[r2SCAN+rVV10] WCo in Pmma: density of states within about 0.4 eV of the Fermi level = 0.828 states/eV per atom
[SCAN+rVV10] Ca2CrP3 in P-1, -3% biaxial (001) strain at constant perpendicular cell length: density of states within about 0.4 eV of the Fermi level = 0.383 states/eV per atom
[DFT (r2SCAN)] Ta10Nb3 in P-1, at a pressure of 3 GPa: density of states within about 0.4 eV of the Fermi level = 1.261 states/eV per atom
[mBEEF] MoGa2 in P6_222, (0001)-plane biaxial strain: +1.5%: density of states within about 0.4 eV of the Fermi level = 0.404 states/eV per atom
[hybrid DFT (HSE06)] hP12-WB2 in P63/mmc: density of states within about 0.4 eV of the Fermi level = 0.224 states/eV per atom, shear modulus (Hill average) = 249.9 GPa, Young's modulus (Hill average) = 605.0 GPa, elastic constant C11 = 643.8 GPa, elastic constant C12 = 154.4 GPa, elastic constant C13 = 195.6 GPa
[DFT-PBEsol] SrCaIr3Rh in R-3m, R-3m ordered phase, 75% dissimilar pairs: density of states within about 0.4 eV of the Fermi level = 0.992 states/eV per atom, energy relative to the R3m order = -1.270 meV/atom
[DFT (r2SCAN)] Nb3Mo2Co in Cmmm: density of states within about 0.4 eV of the Fermi level = 0.696 states/eV per atom, spin polarisation near the Fermi level = 17.83 %, largest spin moment on one atom = 1.548 μB
[DFT (r2SCAN)] ScBi3Ru2O9 in C2/m: density of states within about 0.4 eV of the Fermi level = 0.271 states/eV per atom, spin polarisation near the Fermi level = -71.86 %, largest spin moment on one atom = 0.759 μB
[DFT-PBEsol] Zr4V5 in I4/mmm, ferromagnetically ordered: density of states within about 0.4 eV of the Fermi level = 1.543 states/eV per atom, spin polarisation near the Fermi level = -1.24 %
[DFT-PBEsol] Sc8Ge4N in R-3m, at a pressure of 5 GPa (remark: doubtful: the average over energy may be far from the value at the Fermi level itself, and can even change the other way): density of states within about 0.4 eV of the Fermi level = 0.833 states/eV per atom
[r2SCAN+SOC] La4Pd3Rh in P-1, P1 ordered phase, 50% dissimilar pairs: density of states within about 0.4 eV of the Fermi level = 0.685 states/eV per atom
[hybrid DFT (HSE06)] Fe3Cu in Cmcm: density of states within about 0.4 eV of the Fermi level = 0.423 states/eV per atom, spin polarisation near the Fermi level = -48.99 %, largest spin moment on one atom = 3.096 μB
[r2SCAN+rVV10] Pt3TiTeSe7 in P3m1, at a pressure of 1 GPa: density of states within about 0.4 eV of the Fermi level = 0.326 states/eV per atom
[OFR2] Sn2CdS3 in I4/mmm, chemically ordered, I4/mmm: density of states within about 0.4 eV of the Fermi level = 0.072 states/eV per atom
[DFT (LDA)] TiNb3S8 in P-3m1, (0001)-plane biaxial strain: -2%: density of states within about 0.4 eV of the Fermi level = 0.474 states/eV per atom
[WC] MgLu2B6 in P6/mmm, P6/mmm ordered phase, 67% dissimilar pairs: density of states within about 0.4 eV of the Fermi level = 0.265 states/eV per atom
[BLYP] ScNbN2 in P-3m1: density of states within about 0.4 eV of the Fermi level = 0.206 states/eV per atom
[DFT-PBEsol] Sc4CoRu3C8 in I-42m: density of states within about 0.4 eV of the Fermi level = 0.434 states/eV per atom
[DFT-PBEsol] LaPd3 in P63/mmc: density of states within about 0.4 eV of the Fermi level = 0.457 states/eV per atom
[DFT (r2SCAN)] HfFeRhIn in P-42m: density of states within about 0.4 eV of the Fermi level = 0.267 states/eV per atom, energy relative to the F-43m order = -2.896 meV/atom
[SCAN+rVV10] PbNb6S16 in Amm2, at 4 GPa: density of states within about 0.4 eV of the Fermi level = 0.243 states/eV per atom
[DFT (r2SCAN)] Mn2Fe4CoNi5 in Pmm2, [010] axis strained uniaxially by +1%: density of states within about 0.4 eV of the Fermi level = 0.704 states/eV per atom, spin polarisation near the Fermi level = -43.77 %, largest spin moment on one atom = 3.427 μB
[hybrid DFT (HSE06)] W2Fe3Si in P6_3/mmc, moments aligned in the same direction: density of states within about 0.4 eV of the Fermi level = 0.187 states/eV per atom, spin polarisation near the Fermi level = 8.83 %, largest spin moment on one atom = 2.713 μB
[BLYP] Ca3Hf2Se7 in I4/mmm: density of states within about 0.4 eV of the Fermi level = 0.111 states/eV per atom
[DFT (LDA)] NiNbGe2 in P4/nmm, nonmagnetic calculation (remark: doubtful: the average over energy may be far from the value at the Fermi level itself, and can even change the other way): density of states within about 0.4 eV of the Fermi level = 0.606 states/eV per atom
[DFT-PBEsol] ordered Sn0.5Ge0.5Pb5 in P3m1: density of states within about 0.4 eV of the Fermi level = 0.287 states/eV per atom
[DFT (r2SCAN)] V15Ta in Cmmm: density of states within about 0.4 eV of the Fermi level = 1.568 states/eV per atom
[DFT-PBEsol] Y4AuAsSe2 in Cmmm: density of states within about 0.4 eV of the Fermi level = 0.496 states/eV per atom, energy relative to the P2/m order = -17.55 meV/atom
[MGGAC] HfW4Se10 in P-3m1: density of states within about 0.4 eV of the Fermi level = 0.426 states/eV per atom
[DFT (r2SCAN)] Ti5Mo3C2N2 in C2: density of states within about 0.4 eV of the Fermi level = 0.593 states/eV per atom
[hybrid DFT (HSE06)] Mg3HfTi2Ni6 in Cmmm: density of states within about 0.4 eV of the Fermi level = 0.511 states/eV per atom
[HISS] IrSnTe4 in C2/m, P2/m ordered phase, 0% dissimilar pairs: density of states within about 0.4 eV of the Fermi level = 0.316 states/eV per atom